DFT results

SiF3/Rh(111) adsorption system by rev-vdW-DF2 => closest Si(ads)–Rh(surf) contact 2.29 Å, F-Si bond length of the adsorbed species 1.61 Å